Calculated properties

Crystal	Space group	Theory	Result
HfPbBa₂O₆	P4/mbm, tetragonal	HSE	calculated direct band gap 1.96 eV; volumetric mass density 8.39 g/cm^3; decomposition energy (negative if stable) 2 meV atom⁻¹
HgBF4	Pmm2	r²SCAN	calculated direct band gap 3.40 eV